Computed values

We ran DFT (PBEsol) on orthorhombic Fe₄STe₃ [Pmm2, no. 25] (+1% equibiaxial strain in (100)) (remark: doubtful) and found that its volume is 20.4 Å³ per atom.